At the rev-vdW-DF2//r²SCAN+rVV10 level, the reaction HfCl4 → HfCl3* + Cl* at a full inhibitor layer of pentanenitrile (bound by BuCN → C5H8N* + ½ H2; 2.7 per nm²) on bare W(110) (1.48 nm² cell) (remark: not checked against measurements) shows a ΔE, separated reactants → adsorbed products of -0.76 eV.
According to TASK, oxygen interstitial near the heterointerface of an amorphous HfO2 film on amorphous In3GaZn2O8 (1.8 Å into the amorphous In3GaZn2O8 from interface 1, bonded to 1 Hf + 1 In + 1 O at charge +2, bonded to 2 Hf + 1 Zn at charge -2) (remark: one site in one model; a metastable level in HSE06; the glass itself may hold the carrier; its depth differs with its charge; the same calculation in HSE06 missed its lab check) has an E(0/-1) − EV, with EV of amorphous In3GaZn2O8 of 0.55 eV and an E(-1/-2) − EV, with EV of amorphous In3GaZn2O8 of 0.36 eV.
According to DD-PBE0 on r²SCAN geometries, an extra Zn atom in organosilicate glass (SiCOH) with one methyl group to each Si (charge 0, mean over cells' lowest sites) (remark: not checked against measurements; the glass is a bond-switching model) has a formation energy with μ_Zn set to the energy of an isolated Zn atom of 0.16 eV.
At the PBE0-D3(BJ) level, gaseous Zn(acac)2(PH3) (acac: acetylacetonato) shows an electric dipole moment of 0.60 D, a highest occupied molecular orbital (HOMO) energy of -6.71 eV, a theoretical ε_LUMO − ε_HOMO of 5.39 eV, a ZPE correction to the electronic energy of 658.7 kJ/mol, a standard molar entropy at 298 K of 661 J/(mol K) and a wavenumber of the strongest IR-active mode in the harmonic approximation of 1643 1/cm.
According to r²SCAN, an O atom (bonded to 3 Ga; 3.20 Å from the defect) at interstitial H (charge +1; as a hydroxyl; nearest metals Zn at 2.3 Å, Zn at 2.5 Å, In at 2.7 Å, Ga at 2.9 Å and Ga at 3.0 Å) in amorphous In-Ga-Zn oxide (In:Ga:Zn = 2:2:1) (remark: such values missed their lab check; a learned potential made the glass; includes a lasting rearrangement of the glass) has a ¹⁷O quadrupole coupling constant (C_Q) of 5.06 MHz and an EFG asymmetry parameter η of 0.51.
According to r²SCAN with semicore states, an O atom (bonded to 2 In, 1 Ga and 1 Zn at 1.96 to 2.16 Å) in amorphous InGaZnO_x (In/Ga/Zn molar ratio 2/1/1) (defect-free quenched configuration #2) (remark: such values missed their lab check; a learned potential made the glass) has a ¹⁷O quadrupole coupling constant (C_Q) of -2.43 MHz.
According to HSE06 + Boltzmann transport with a constant relaxation time, AuCu3-type YSn3 (space group Pm-3m) (r2SCAN structure) (remark: the same calculation in r2SCAN missed its lab check on Hall coefficients for a constant mean free path; the mean Hall coefficient's sign depends on the scattering that is assumed) has a normal Hall coefficient at 295 K (low field, negative for n-type conduction) of -0.221 ×10⁻¹⁰ m³/C.
At the DD-PBE0 on HSE06 geometries level, the (V_O–V_Ge) defect complex in argutite (GeO2) (charge -1, spin 1/2, about Cs symmetry, nucleus: O with 2 Ge at 1.78 Å, 2.78 Å from the atom with the most spin, mean of 2 alike) shows a ¹⁷O hyperfine coupling (Axx + Ayy + Azz)/3 of -6.90 MHz, a ¹⁷O anisotropic HFCC A_aniso (A∥ = A_iso + 2A_aniso) of -3.31 MHz and a net spin within the atom's Voronoi cell of 0.017 electrons.